DFT results

Crystal  System  Theory  Remark  Result
(110) surface of germanium with every outermost atom terminated by a single hydrogen atom  etch step (*Ge)(*GeH)GeF2 + HF(g) + H2O(g) → (*Ge)GeF3 + *GeH2 + H2O(g) (HF breaking the Ge-Ge chain bond, with H2O as the proton's relay; once the site has reacted with 1 HF), cell area 1.36 nm²  r²SCAN+rVV10  -  ΔZPE‡ (relative to the adsorbed state) -0.10 eV; zero-point vibrational energy (ZPVE) contribution to the transition state energy relative to isolated reactants 0.08 eV; zero-point contribution to the pre-reaction co-adsorption energy of the two molecules 0.18 eV; zero-point vibrational energy (ZPVE) correction to the reaction energy, with reactants and products at infinite separation 0.02 eV
Cl-terminated Si(001)-(2×1) with one subsurface C atom directly below the reaction site  reaction H2(g) + Cl* → H* + HCl(g) (exchange with a surface group; the two bonds swap partners) at a surface Si atom, 2.36 nm² supercell  r²SCAN+rVV10  -  ΔZPE‡ (transition state minus adsorbed state) 0.05 eV; zero-point vibrational energy (ZPVE) correction to the TS energy, relative to the separated reactants 0.09 eV; ZPE contribution to the adsorption energy of the precursor state before reaction 0.03 eV; ZPE contribution to the overall reaction energy, with reactants and products both at infinite separation 0.09 eV
clean Al(111)  reaction Hf(NMe2)4 → Hf(NMe2)3* + NMe2* (dissociative adsorption), 1.10 nm² supercell  r²SCAN+rVV10  crowded by its periodic images; the saddle covers only part of the step; the saddle may be that of another motion  ΔZPE‡ (transition state minus adsorbed state) -0.06 eV; zero-point vibrational energy (ZPVE) correction to the TS energy, relative to the separated reactants -0.02 eV
β-Si3N4(0001) with 6.0 NH2 and 6.0 NH per nm²  reaction N-H* + N-SiHCl2* → (N)2SiHCl* + HCl (later ligand exchange; following N-H* + SiHCl3 → N-SiHCl2* + HCl; the grafted Si is bonded to one NH of the surface), 1.50 nm² cell  r²SCAN+rVV10  the saddle covers only a later part of the step  zero-point energy correction to the activation energy -0.06 eV
α-cristobalite SiO2(101) with 4.9 single silanols per nm²  etch step (*CH2)(*O)2SiF + H(g) → (*O)2SiHF + *CH2• (H• breaking the Si-C back bond, from the Si side; CH2 in place of one of the site's O neighbours), 1.63 nm² cell  r²SCAN+rVV10  -  zero-point energy correction to the activation barrier, relative to the adsorbed state 0.13 eV; ZPE correction to E$_{TS}$ (referenced to separated reactants) 0.15 eV; zero-point energy contribution to the adsorption energy prior to reaction 0.02 eV; zero-point vibrational energy correction to the reaction energy, separated reactants to product 0.17 eV
H-saturated Si(100)-2×1 (two H per dimer, one on each Si)  reaction Si-H* + Si2H6 → Si-SiH3* + SiH4 (ligand exchange on a hydrogen-ended surface), cell area 1.18 nm²  r²SCAN+rVV10  -  zero-point correction to the barrier height measured from the adsorbed reactants -0.07 eV; ZPE contribution to the barrier height measured from the separated reactants -0.03 eV; zero-point vibrational energy (ZPVE) correction to the adsorption energy prior to reaction 0.04 eV; ΔE$_{ZPE}$ of reaction, separated products minus separated reactants -0.01 eV
Ir(111) at a terrace loading of 8.8 O/nm²  etch step *IrO + *O → IrO2(g) (the Ir is an adatom, and takes O from the terrace), 1.02 nm² supercell  r²SCAN+rVV10  -  ZPE correction to the activation energy -0.03 eV
otherwise H-covered Si(110)  reaction GeCl2(g) → GeCl2* (addition to dangling bonds; the Ge atom bridges the two sites) at two bonded surface atoms (bare Ge and bare Ge), 1.25 nm² cell  r²SCAN+rVV10  -  ΔZPE‡ (transition state minus adsorbed state) 0.00 eV; zero-point vibrational energy (ZPVE) correction to the TS energy, relative to the separated reactants 0.02 eV; zero-point vibrational energy (ZPVE) correction to the reaction energy of the product relative to the separated reactants 0.05 eV
hydroxylated monoclinic HfO2(-111), with 2.3 terminal OH and 2.3 bridging OH per nm²  reaction O-H* + O-HfBr3* → (O)2HfBr2* + HBr (later ligand exchange; following O-H* + HfBr4 → O-HfBr3* + HBr; the grafted Hf is bonded to two O and one OH of the surface), 1.31 nm² cell  r²SCAN+rVV10  other bonds change too; the saddle may be that of another motion  zero-point energy correction to the activation energy -0.10 eV
clean Si(001)-2×1  reaction P (second layer) + Si (top layer) → P (top layer) + Si (second layer) (direct exchange between the top two layers; the two bonded atoms swap places directly, with no adatom or vacancy to help), 2.36 nm² cell  r²SCAN+rVV10  a bare dimer is flat rather than buckled in some state; its electronic state is in doubt  zero-point energy correction to the activation energy -0.04 eV
clean TiN(100)  reaction H2 → H* + H* (dissociative adsorption), 1.16 nm² supercell  r²SCAN+rVV10  -  ΔZPE‡ (transition state minus adsorbed state) -0.03 eV; zero-point vibrational energy (ZPVE) correction to the TS energy, relative to the separated reactants 0.07 eV; ZPE contribution to the adsorption energy of the precursor state before reaction 0.11 eV; zero-point vibrational energy (ZPVE) correction to the reaction energy of the product relative to the separated reactants 0.15 eV
(010)-oriented NiSi with a bare surface (Pnma axes, b shorter than a and c)  etch step CF4(g) → CF3 (on 1 Ni) + F (on 1 Si) (CF4 breaking its C-F bond), 1.13 nm² supercell  r²SCAN+rVV10  the surface is metastable, as it has a lower form  zero-point energy correction to the activation barrier, relative to the adsorbed state -0.05 eV; ZPE correction to E$_{TS}$ (referenced to separated reactants) -0.04 eV; zero-point energy contribution to the adsorption energy prior to reaction 0.01 eV; zero-point vibrational energy correction to the reaction energy, separated reactants to product -0.03 eV
Mo(110) at a terrace loading of 0.9 F/nm²  etch step *MoF2 + *F → MoF3(g) (the Mo is an adatom, and takes F from the terrace), 1.12 nm² supercell  r²SCAN+rVV10  -  ZPE correction to the activation energy -0.01 eV
hydroxylated wurtzite ZnO(0001), with 5.6 bridging OH per nm²  reaction O-ZnEt* + O3 → O-Zn(OOOEt)* (oxidant's insertion; following O-H* + ZnEt2 → O-ZnEt* + C2H6; the grafted Zn is bonded to one O and one OH of the surface), 1.08 nm² cell  r²SCAN+rVV10  an electron probably moves on adsorption; its electronic state is in doubt; the polar slab has an unscreened field; the surface has already gained unpaired spins  ΔZPE‡ (transition state minus adsorbed state) -0.05 eV; ZPE contribution to the adsorption energy of the precursor state before reaction 0.03 eV